Q: What does r²SCAN-D4//ωB97X-D3(BJ) give for the gas-phase ion-pair formation e⁻ + Cu(acac)(NH3) → Cu(NH3)⁺ + acac⁻ + e⁻ (acac: acetylacetonato) (remark: not checked against measurements)?
A: The thermochemical threshold at 0 K is 7.44 eV.

Q: What does RPBE-D3//r²SCAN+rVV10 give for atomic N adsorbed on α-cristobalite SiO2(101) with 4.9 F per nm² (coverage 0.61 per nm²) (remark: not checked against measurements; at best metastable, as a reacted form is lower in r2SCAN+rVV10; a bond of the surface opens)?
A: The adsorption energy (negative if bound) is -0.41 eV and the binding energy relative to ½ N2 (negative = more stable than ½ N2) is 4.65 eV.

Task: estimate the rev-vdW-DF2 result for the reaction Cu(hfac)2* → Cu(hfac)* + hfac* on Al-terminated θ-CuAl2(001) precovered with 2.7 CH3 per nm² (1.83 nm² cell, hfac: hexafluoroacetylacetonate) (remark: this method missed its lab check on clean surfaces' barriers; the surface itself rearranges; it may split as it lands; the saddle has no imaginary mode on a rigid slab).
Answer: intrinsic activation energy of the surface step, from the adsorbed reactant 0.09 eV

Q: What does rev-vdW-DF2 give for a MoS2 monolayer on a polar CuInP2S6 monolayer (2×2 on 1×1 cells, the polar layer strained to fit, the polar layer's dipole away from MoS2, which lies on its side without the Cu) (remark: not checked against measurements)?
A: The Ev(MoS2) − Ev(polar layer) is 0.432 eV, the MoS2 VBM with respect to the vacuum level below the polar layer is -5.707 eV, the energy of the MoS2 conduction band minimum minus that of the polar layer is 0.899 eV and the energy of the MoS2 conduction band bottom minus the vacuum energy under the polar layer is -3.949 eV.